First-principles data

crystal & system & functional & remark & IIR per cell (E ⊥ surface) [km/mol] \\
\hline
fluorinated wurtzite ZnO(0001), with 5.6 bridging F per nm² & band of the symmetric Zn-F stretch of F bonded to three Zn (6 modes per cell), 1.1 nm² cell & GGA-PBEsol & not checked against measurements; the slab has an unscreened polarization field; less sure, as it couples to atoms that were held & 82 \\
α-cristobalite SiO₂(101) slab bearing 4.9 single silanols (≡Si-OH) per square nanometer of surface & band of the antisymmetric C-H stretch of CH3 bonded to C (2 modes per cell) at the reacting site before the step O-Hf(NEtMe)(OH)2* + H2O → O-Hf(OH)3* + HNEtMe (earlier: Hf(NEtMe)4 binds at O-H and loses NEtMe as HNEtMe, then H2O replaces the grafted group's NEtMe with OH, releasing HNEtMe (twice)), 1.6 nm² cell & r2SCAN+rVV10 & not checked against measurements & 29 \\